Computed values

crystal  system  method  remark  IP [eV]
InI₃ (indium triiodide)  ultrathin sheet  HSE06@PBE  -  6.98
HfZr₂S₆  ultrathin sheet, uniaxial strain of +0.75% in the sheet plane, transverse to the shortest primitive vector  DFT-PBEsol  -  6.34
ordered W₀.₅Mo₀.₅S₁.₅Se₀.₅  ultrathin sheet  DFT-r2SCAN  doubtful  6.04
ordered HfS₀.₅Se₁.₅  ultrathin sheet, +1.5% in-plane biaxial strain  DFT-PBE  -  5.82
As2SeS2  sheet, +2% biaxial strain in its plane  RPBE  -  5.73
ordered HfS₁.₅Se₀.₅  ultrathin sheet  DFT (LDA)  -  6.11
YInS₂Cl₂  ultrathin sheet  HSE06@PBE  doubtful  7.83
Sc₂SeTe₂  ultrathin sheet, uniaxial strain of +2% in the sheet plane, transverse to the shortest primitive vector  DFT-PBE  -  5.35